Formula, Symmetry, System, Theory, Volume per atom [Å³ per atom]
Fe2CoNi, Cm, at 5 GPa, EAM (force field), 11
Ga3AlP3Sb, P3m1, -3% biaxial strain in the (10-10) plane, PET-OMAD-S+D3(BJ) (machine-learned potential), 21